Calculated properties

[HSE] 3R-MoS₂ in R3m, No. 160, P_S, site 3a, first coordination shell 3 × Mo, average site–Mo distance 2.40 Å: P–Mo nearest-neighbour bond length for charge 0 = 2.39 angstrom, P off-site displacement, q = 0 = 0.01 angstrom